{"compound": "NbTaO5", "space_group": "C2, #5", "system": "nitrogen at the oxygen position (site 2 of 6), 10% N", "method": "evGW@r2SCAN", "calculated largest spacing between adjacent energy levels near the Fermi level [eV]": 1.676, "calculated gap between the highest occupied and lowest unoccupied levels [eV]": 1.557}